First-principles data

When rock-salt ZrN (Fm-3m) (+2% biaxial strain in the (001) plane, other dimensions held) is calculated with PET-MAD-S 1.6 (machine-learned potential), the lowest optical phonon at the zone centre (negative if imaginary) is 423.7 cm⁻¹.

We ran rigid-ion Morse (force field) on tetragonal Ca₂ZrTiO₆ (P4/mmm) and found that its lowest optical phonon at the zone centre (negative if imaginary) is -36.34 cm⁻¹.

We ran PET-OMat-S (machine-learned potential) on tetragonal KRbH₂ (P4/mmm) and found that its lowest optical phonon at the zone centre (negative if imaginary) is 31.41 cm⁻¹.

We ran DFT-r2SCAN on fluorite-type LuH₂ (Fm3̄m) and found that its lowest optical phonon at the zone centre (negative if imaginary) is 998.9 cm⁻¹.